Calculated properties

Task: estimate the HSE06 on r2SCAN+rVV10 geometries result for an unsupported (-101) nanosheet comprising 8 cationic layers of m-Hf0.5Zr0.5O2 (P21/c) (Hf and Zr in alternate planes, in-plane lattice relaxed, with areas as cut, bare) (remark: not checked against measurements).
Answer: γ_surf (mean of both faces) 1.37 J/m², ΔE vs. bulk monoclinic (P21/c) 375.5 meV per cation and absolute vacuum-level difference between the two surfaces 0.00 eV

Task: estimate the r2SCAN+rVV10 result for a Pca2_1 HfO2 (011) slab in vacuum (8 cation layers) (polar axis c, with 1 H2O taken up on each face and 1 × (H⁺ taken off on the positive face and H⁺ added on the negative face) per 37 Å² cell) (remark: not checked against measurements).
Answer: γ_surf (mean of both faces, relative to the crystal and free H2O at 0 K) 1.09 J/m², energy above the monoclinic bulk (space group P21/c), with H2O referenced to the free molecule at 0 K 361.4 meV per cation and energy of the parent bulk crystal relative to the bulk monoclinic (P21/c) phase 44.8 meV per cation

Q: What does PBEsol on r2SCAN+rVV10 geometries give for a Pca2_1 ZrO2 (100) slab in vacuum (5 cation layers) (polar axis c, bare) (remark: not checked against measurements; it may have no barrier to the lower form; only metastable)?
A: The γ_surf (mean of both faces) is 1.44 J/m², the ΔE vs. bulk monoclinic (P21/c) is 516.0 meV per cation and the absolute vacuum-level difference between the two surfaces is 0.01 eV.

Q: What does RPBE//rev-vdW-DF2 give for the (10-12) facet of Al3Ni2 (P-3m1) (outer planes as cut: AlNi/AlNi/Al/AlNi at depths of 0.0/0.5/1.3/2.0 Å, axes: 4.0 × 4.0 × 4.9 Å) (remark: not checked against measurements)?
A: The γ_surf (at mid-range chemical potentials) is 2.29 J/m².

Q: What does one-shot HSE06 on r2SCAN+rVV10 orbitals and geometries give for a freestanding (101)-oriented rutile TiO2 (P42/mnm) film 6 cation layers thick (2×1 cell, with 1 NH3 taken up on each face per 50 Å² cell) (remark: not checked against measurements)?
A: The γ_surf (mean of both faces, relative to the crystal and free NH3 at 0 K) is 0.71 J/m² and the E_ads per NH3 on the clean slab (negative if exothermic) is -1.224 eV.

Task: estimate the optB88-vdW//rev-vdW-DF2 result for the (103) facet of TaAl3 (I4/mmm) (outer planes as cut: Al/Al/Al/Ta at depths of 0.0/0.6/1.1/1.7 Å, axes: 3.8 × 3.8 × 8.6 Å) (remark: not checked against measurements).
Answer: γ_surf (at mid-range chemical potentials) 1.63 J/m²

Task: estimate the r2SCAN+rVV10//rev-vdW-DF2 result for the (11-21) facet of NbSi2 (P6422) (outer planes as cut: NbSi/Si/NbSi2/NbSi at depths of 0.0/0.1/0.4/0.8 Å) (remark: not checked against measurements).
Answer: γ_surf 2.28 J/m²

Q: What does r2SCAN+rVV10 give for a free-standing (001) film of 6 cation layers cut from θ (C2/m) Al2O3 (indexed on a 11.8 × 2.9 × 5.6 Å cell, 2×1 cell, with 5 H2O taken up on each face per 34 Å² cell) (remark: this method missed its lab check)?
A: The γ_surf (mean of both faces, relative to the crystal and free H2O at 0 K) is -1.21 J/m² and the E_ads per H2O on the clean slab (negative if exothermic) is -1.679 eV.

Task: estimate the r2SCAN+rVV10//rev-vdW-DF2 result for the (011) surface of NiSi (Pnma) (outer planes as cut: Si2/Si2/Ni2/Ni2 at depths of 0.0/1.0/1.7/2.1 Å, axes: 5.2 × 3.4 × 5.6 Å) (remark: not checked against measurements; the surface reconstructs far from this termination).
Answer: γ_surf (at mid-range chemical potentials) 2.10 J/m²